Simulation summary

[r2SCAN] Al3PdSc3Sn2 (space group No. 189): field gradient Vzz (Sc) = 0.25 ×10²¹ V/m², field gradient's asymmetry (Sc) = 0.10, quadrupole coupling size (Sc) = 1.35 MHz, highest NQR line (Sc) = 0.288 MHz, field gradient Vzz (Pd) = -1.47 ×10²¹ V/m², field gradient's asymmetry (Pd) = 0.00
[r2SCAN+rVV10] BiBr6LiPb (space group No. 163): field gradient Vzz (Bi) = 1.87 ×10²¹ V/m², field gradient's asymmetry (Bi) = 0.00, quadrupole coupling size (Bi) = 19.1 MHz, highest NQR line (Bi) = 3.18 MHz, field gradient Vzz (Br) = 22.2 ×10²¹ V/m², field gradient's asymmetry (Br) = 0.76
[r2SCAN] Ti4Zn2O (space group Fd-3m): field gradient Vzz (Zn) = 3.48 ×10²¹ V/m², field gradient's asymmetry (Zn) = 0.00, quadrupole coupling size (Zn) = 10.3 MHz, highest NQR line (Zn) = 3.08 MHz, field gradient Vzz (O) = -0.13 ×10²¹ V/m², field gradient's asymmetry (O) = 0.00
[r2SCAN+U] Ac2CrFeO6 (space group No. 123): field gradient Vzz (Ac) = 1.34 ×10²¹ V/m², field gradient's asymmetry (Ac) = 0.81
[r2SCAN] Ba2Ca2OSe2F2 (space group I4/mmm): field gradient Vzz (Se) = -2.49 ×10²¹ V/m², field gradient's asymmetry (Se) = 0.00, field gradient Vzz (F) = -0.51 ×10²¹ V/m², field gradient's asymmetry (F) = 0.00
[r2SCAN] WMoC2 (space group Pmm2): field gradient Vzz (W) = -18.3 ×10²¹ V/m², field gradient's asymmetry (W) = 0.14, field gradient Vzz (Mo) = -6.02 ×10²¹ V/m², field gradient's asymmetry (Mo) = 0.12, quadrupole coupling size (Mo) = 3.20 MHz, highest NQR line (Mo) = 0.958 MHz
[r2SCAN+rVV10] As2Hg2KRb (space group No. 164): field gradient Vzz (Rb) = -2.19 ×10²¹ V/m², field gradient's asymmetry (Rb) = 0.00, quadrupole coupling size (Rb) = 7.08 MHz, highest NQR line (Rb) = 3.54 MHz, field gradient Vzz (K) = -0.37 ×10²¹ V/m², field gradient's asymmetry (K) = 0.00
[r2SCAN+U] Ag2CuMnO4 (space group No. 10): field gradient Vzz (Cu) = 26.7 ×10²¹ V/m², field gradient's asymmetry (Cu) = 0.05, quadrupole coupling size (Cu) = 142 MHz, highest NQR line (Cu) = 71.1 MHz, field gradient Vzz (Mn) = -8.48 ×10²¹ V/m², field gradient's asymmetry (Mn) = 0.43